First-principles data

| compound | symmetry | method | result | expt. |
|---|---|---|---|---|
| CoGeNaO4 | #174 | DFT (r2SCAN) | ρ 5.57 g/cm³; cohesion energy 4.68 eV/atom | - |
| Mn3Os | #1 | DFT (r2SCAN) | ρ 10.19 g/cm³; formation energy with respect to competing phases -2 meV atom⁻¹; cohesion energy 4.54 eV/atom; density of states at the Fermi level 0.58 per eV per atom | - |
| ClInS4Sb2 | #12 | r2SCAN+rVV10 | ρ 4.45 g/cm³; formation energy with respect to competing phases -9 meV atom⁻¹; cohesion energy 3.35 eV/atom | - |
| BaCa(CO3)2 | R-3 | DFT (r2SCAN) | ρ 3.48 g/cm³; formation energy with respect to competing phases 18 meV atom⁻¹; cohesion energy 6.07 eV/atom | BaCa(CO3)2 (barytocalcite, P21/m): density 3.66 g/cm³ (measured specific gravity, natural mineral) |